DFT results

DFT (PBEsol) predicts that Fe5PdNi6 (space group Cmmm) has a maximum first-shell Ni–neighbour separation r_max of 2.586 Å.

DFT (PBEsol) gives the Mn-Co-Pd-Ni compound MnCoPd₂Ni₂ (space group P2/m) (-0.75% [010] uniaxial strain) a maximum first-shell Ni–neighbour separation r_max of 2.892 Å and an average transverse strain of 0.243 %.

DFT (PBEsol) predicts that the Rh-Co-Ni compound RhCo₂Ni₈ (space group C2/m) (-2.4% equibiaxial strain in (010)) has a maximum first-shell Ni–neighbour separation r_max of 2.524 Å and a lattice strain perpendicular to the (010) planes of 2.793 %.

DFT (r2SCAN) predicts that the Ti-W-Ni-Al compound TiWNiAl₅ (space group P2) (-1.5% [010] uniaxial strain) has a maximum first-shell Ni–neighbour separation r_max of 2.874 Å and an average transverse strain of 0.244 %.

DFT (r2SCAN) predicts that the Ni-Ag compound Ni₅Ag₃ (space group Fmmm) has a maximum first-shell Ni–neighbour separation r_max of 2.886 Å.

DFT (r2SCAN) gives the Ni-Sn compound Ni₅Sn (space group Cmmm) (+2% equibiaxial strain in (001)) a maximum first-shell Ni–neighbour separation r_max of 2.667 Å and a lattice strain perpendicular to the (001) planes of -2.678 %.

r2SCAN+rVV10 gives Ni₁₀SnSiSe₄ (space group Cmmm) (-2.4% [001] uniaxial strain) a maximum first-shell Ni–neighbour separation r_max of 2.675 Å and an average transverse strain of 0.768 %.

DFT (r2SCAN) predicts that the Ir-Ni-Cu-Al compound Ir₂NiCuAl₆ (space group Amm2) (under 10 GPa) has a maximum first-shell Ni–neighbour separation r_max of 3.059 Å and a volume strain εV of -5.053 %.

DFT (PBEsol) predicts that the Co-Ni-Pt compound Co₂₁NiPt₂ (space group Immm) (under 1.5 GPa) has a maximum first-shell Ni–neighbour separation r_max of 2.485 Å and a volume strain εV of -0.590 %.

DFT (r2SCAN) gives hafnium cobalt nickel silicide (HfCoNiSi₂) (space group Cccm) (+2.4% equibiaxial strain in (001)) a maximum first-shell Ni–neighbour separation r_max of 2.275 Å and a lattice strain perpendicular to the (001) planes of -1.412 %.

DFT (r2SCAN) predicts that the La-Ni compound La₂Ni₃ (space group Cmce) (+2% [001] uniaxial strain) has a maximum first-shell Ni–neighbour separation r_max of 2.515 Å and an average transverse strain of -0.841 %.

DFT (r2SCAN) gives nickel palladium germanide (Ni₂Pd₄Ge₃) (space group Amm2) (+1% equibiaxial strain in (001)) a maximum first-shell Ni–neighbour separation r_max of 3.202 Å.

DFT (r2SCAN) gives ruthenium cobalt nickel silicide (Ru₂CoNiSi₄) (space group Cmmm) (+0.5% equibiaxial strain in (010)) a maximum first-shell Ni–neighbour separation r_max of 2.471 Å and a lattice strain perpendicular to the (010) planes of -0.691 %.

DFT (r2SCAN) predicts that zirconium cobalt nickel germanide (Zr₂CoNi₃Ge₃) (space group Amm2) has a maximum first-shell Ni–neighbour separation r_max of 2.920 Å.

DFT (r2SCAN) predicts that the Ta-Ir-Ni compound Ta₂IrNi₈ (space group C2/m) (-0.75% equibiaxial strain in (001)) has a maximum first-shell Ni–neighbour separation r_max of 2.658 Å and a lattice strain perpendicular to the (001) planes of 0.776 %.

DFT (r2SCAN) gives BaAgNiAl5 (space group C2/m) (-0.75% uniaxial strain along [010]) a maximum first-shell Ni–neighbour separation r_max of 2.523 Å and an average transverse strain of 0.139 %.

DFT (r2SCAN) predicts that the Ir-Ni-Cu compound IrNiCu₂ (space group C2/m) (-1% equibiaxial strain in (100)) has a maximum first-shell Ni–neighbour separation r_max of 2.611 Å and a lattice strain perpendicular to the (100) planes of 0.745 %.

DFT (r2SCAN) gives zirconium nickel oxide (Zr₃NiO) (space group Cmcm) (+0.5% [100] uniaxial strain) a maximum first-shell Ni–neighbour separation r_max of 2.662 Å and an average transverse strain of -0.140 %.

DFT (r2SCAN) gives the Ta-Ni compound TaNi₃ (space group Pmmn) a maximum first-shell Ni–neighbour separation r_max of 2.680 Å.

DFT (PBEsol) gives the Mn-Fe-Pt-Ni compound Mn₅FePt₂Ni₈ (space group P1̄) (-2% equibiaxial strain in (001)) a maximum first-shell Ni–neighbour separation r_max of 2.684 Å and a lattice strain perpendicular to the (001) planes of 0.083 %.

DFT (r2SCAN) predicts that the Ru-Ni-Al compound Ru₃NiAl₄ (space group Cmmm) (+1.6% [001] uniaxial strain) has a maximum first-shell Ni–neighbour separation r_max of 3.049 Å and an average transverse strain of -0.445 %.

DFT (r2SCAN) gives yttrium nickel palladium arsenide (Y₂NiPdAs₂) (space group Pmc2₁) a maximum first-shell Ni–neighbour separation r_max of 2.331 Å.

DFT (r2SCAN) gives zirconium nickel germanide (ZrNiGe) (space group Pnma) (+1% [100] uniaxial strain) a maximum first-shell Ni–neighbour separation r_max of 3.141 Å and an average transverse strain of -0.248 %.

DFT (r2SCAN) predicts that PdNi3B2 (space group Fmm2) (+1% uniaxial strain along [100]) has a maximum first-shell Ni–neighbour separation r_max of 2.209 Å and an average transverse strain of -0.280 %.